Simulation summary

## ScNiBi(110) on top of CuAlTe2(110)
r2SCAN+rVV10 results
work of separation: 1.71 J/m²
shortest distance across: 2.45 Å
interface dipole: -0.280 eV

## BAs(111)A on a Pr2O2S(0001) substrate, lattice match 2
r2SCAN+rVV10 with HSE06 band edges results
remark: 4f levels left out
valence offset (film less substrate): 1.93 eV
conduction offset (film less substrate): -0.190 eV

## orthorhombic PdZrGe in Pnma
DFT (r2SCAN) results
bulk modulus: 161 GPa

## P-43m Cu3NbS4(110) on F-43m GaAs(110)
r2SCAN+rVV10 with HSE06 band edges results
valence offset (film less substrate): -0.785 eV
conduction offset (film less substrate): 0.488 eV

## HfSe2(0001) on a c-BN(110) substrate
r2SCAN+rVV10 with HSE06 band edges results
valence offset (film less substrate): 2.32 eV
conduction offset (film less substrate): -2.47 eV

## monolayer GaTe/Ru(0001) interface
r2SCAN+rVV10 with HSE06 band edges results
remark: this method failed a lab check: a barrier's change between two contacts, against spectra
electron barrier: 0.755 eV
hole barrier: 1.37 eV

## Fm-3m Pb(110) on Fm-3m PbSe(110)
r2SCAN+rVV10 results
shortest distance across: 2.94 Å
interface dipole: -0.244 eV

## GaS/MoSeTe bilayer
r2SCAN+rVV10 with HSE06 band edges results
electron barrier from the lower sheet into the upper: -0.120 eV

## AuI(001) on a BaZnO2(10-12) substrate, lattice match 2
r2SCAN+rVV10 with HSE06 band edges results
valence offset (film less substrate): 1.04 eV
conduction offset (film less substrate): -0.841 eV

## orthorhombic Ag2MgSr in Pnma
DFT (r2SCAN) results
shear modulus: 15 GPa
Young's modulus: 39 GPa

## I41md NbAs(001) on Cmce FeSi2(201)
r2SCAN+rVV10 with HSE06 band edges results
remark: this method failed a lab check: a barrier's change between two metals on one substrate
electron barrier: 1.25 eV
hole barrier: 0.371 eV

## Mg(0001) on top of LiO(11-20), lattice match 3
r2SCAN+rVV10 results
shortest distance across: 1.88 Å
interface dipole: 0.498 eV